Task: estimate the r2SCAN + T-matrix result for Ca_Si in zincblende Ge0.5Si0.5 (ordered cell, q = 0, Ca relaxed off-site) (remark: not checked against measurements; rough, as its electronic state depends on the k-points; the real, disordered material conducts heat much less well; rough, as an atom is too loosely held to be harmonic; sensitive to a small gap between the defect's levels).
Answer: resonance frequency for phonon scattering 1.1 THz

Q: What does HSE06 (partly with r2SCAN force constants) + T-matrix give for Sn on B's site in cubic BAs (F-43m) (charge +1) (remark: not checked against measurements; from a small supercell, whose images affect the defect strongly)?
A: The resonance frequency for phonon scattering is 3.0 THz.

Q: What does r2SCAN + T-matrix give for S on N's site in wurtzite GaN (P63mc) (charge +1) (remark: not checked against measurements; the defect's scattering is probably a little low; a weak resonance can come from the cell's size)?
A: The resonance frequency for phonon scattering is 3.8 THz.

Task: estimate the HSE06 (partly with r2SCAN force constants) + T-matrix result for Fe_i in β-SiC (charge-neutral, N↑ − N↓ = 2) (remark: not checked against measurements; leaves out scattering by the defect's spin or reorientation; from a small supercell, whose images affect the defect strongly).
Answer: resonance frequency for phonon scattering 4.8 THz

Task: estimate the PBEsol (partly with r2SCAN force constants) + T-matrix result for F_C in cubic diamond (C) (q = -1, 2 unpaired spins) (remark: not checked against measurements; leaves out scattering by the defect's spin or reorientation; from a small supercell, whose images affect the defect strongly).
Answer: resonance frequency for phonon scattering 7.6 THz

Task: estimate the HSE06 (partly with r2SCAN force constants) + T-matrix result for Mo_Sn in rutile SnO2 (defect charge of +2) (remark: not checked against measurements; the defect's scattering is probably a little low; a weak resonance can come from the cell's size; the change in the bonds probably reaches beyond the atoms calculated).
Answer: resonance frequency for phonon scattering 1.7 THz

Task: estimate the PBEsol (partly with r2SCAN force constants) + T-matrix result for Zn_i in cubic In2O3 (defect charge of +2) (remark: not checked against measurements; the defect's scattering is probably a little low; a weak resonance can come from the cell's size).
Answer: resonance frequency for phonon scattering 1.7 THz

Q: What does r2SCAN + T-matrix give for Sn on Ge's site in diamond-cubic Ge (Fd-3m) (neutral) (remark: not checked against measurements)?
A: The resonance frequency for phonon scattering is 1.9 THz.

Q: What does PBEsol (partly with r2SCAN force constants) + T-matrix give for F_P in zincblende InP (relaxed off-site F configuration, +2 charge state) (remark: not checked against measurements; the defect's scattering is probably a little low; a weak resonance can come from the cell's size; rough, as an atom is too loosely held to be harmonic)?
A: The resonance frequency for phonon scattering is 0.97 THz.

Q: What does HSE06 (partly with r2SCAN force constants) + T-matrix give for Er on the In site in rhombohedral indium gallium zinc oxide (ZnInGaO4) (R3m) (modeled as ordered, uncharged defect) (remark: not checked against measurements; the real, disordered material conducts heat much less well)?
A: The resonance frequency for phonon scattering is 1.9 THz.

Q: What does PBEsol (partly with r2SCAN force constants) + T-matrix give for Cu_i in zincblende GaAs (F-43m, #216) (defect charge of +1) (remark: not checked against measurements; the defect's scattering is probably a little low; a weak resonance can come from the cell's size; rough, as an atom is too loosely held to be harmonic; rough, as it relaxed to another structure than r2SCAN's; that move may be an artifact of one k-point)?
A: The resonance frequency for phonon scattering is 1.2 THz.

Task: estimate the r2SCAN + T-matrix result for Ge on Si's site in β-Si3N4 (P63/m) (charge -2, Ge relaxed off the site, like an interstitial beside a vacancy) (remark: not checked against measurements; the defect's scattering is probably a little low; a weak resonance can come from the cell's size; this method makes the pure crystal's conductivity far too high).
Answer: resonance frequency for phonon scattering 4.1 THz